First-principles data

alpha-cristobalite silicon dioxide, -0.5% (001) biaxial strain
functional: Tersoff (force field)
strain energy: 0.232 meV atom⁻¹
average in-plane stress (tensile positive): -0.499 GPa